delafossite silver indium oxide (R-3m), neutral hydrogen at an interstitial site (H_i), 28-atom cell, from the pure elements; PET-OMat-S (machine-learned potential); formation energy E_f 0.33 eV